Q: What does DD-RSH-CAM give for the F interstitial in anatase (titanium dioxide) (remark: the guest may have taken a host atom's site)?
A: The distance from the F atom to its nearest neighbour, Ti (charge +3) is 2.05 Å, the distance from the F atom to its nearest neighbour, Ti (charge +2) is 2.05 Å and the distance from the F atom to its nearest neighbour, Ti (charge +1) is 2.06 Å.